Crystal & Space group & Method & Result \\
\hline
monoclinic CrI$_{2}$Cl & C2/m, #12 & r2SCAN+U+rVV10 & electron m* at 14° relative to the c axis 0.99 m_e; electron effective mass along the b axis 3.9 m_e; conduction-band effective mass 14° off the bc-plane normal 4.9 m_e \\
Sr2VN3 & C2/c & r²SCAN & m$_{e}$* along a 0.40 m_e; electron effective mass along c 1.7 m_e; electron effective mass along the b axis 3.8 m_e \\
monoclinic CrTe$_{2}$I & C2/m, #12 & r2SCAN+rVV10 & electron effective mass along the b axis 0.63 m_e; electron effective mass in a direction tilted 15 degrees from the a axis 1.2 m_e; m$_{e}$* at 15° from the ab-plane normal 3.9 m_e \\
rhombohedral Al$_{3}$TlCs$_{2}$F$_{12}$ & R$\bar{3}$m, #166 & r²SCAN & in-plane (ab) electron effective mass 1.7 m_e; electron effective mass along c 2.6 m_e \\
C16H19BrFeO3 & P21 & r2SCAN+rVV10 & electron effective mass along the b axis 15 m_e; electron effective mass in a direction tilted 13 degrees from the a axis 29 m_e \\
Y2Te4SO14 & P-1 & r²SCAN & electron effective mass m$_{e}$* at 12° to [01$\bar{1}$] 1.5 m_e; electron effective mass m$_{e}$* at 18° to [111] 2.4 m_e; conduction-band effective mass 24° off the bc-plane normal 6.5 m_e \\
orthorhombic ZnCuRbF$_{6}$ & Imma, #74 & r²SCAN & electron effective mass along the b axis 1.8 m_e; electron effective mass along c 6.0 m_e; m$_{e}$* along a 7.8 m_e \\
monoclinic La$_{3}$PO$_{3}$ & C2/m, #12 & r²SCAN & m$_{e}$* at 4° from the ab-plane normal 0.89 m_e; electron effective mass along the b axis 0.98 m_e; electron effective mass in a direction tilted 4 degrees from the a axis 1.7 m_e \\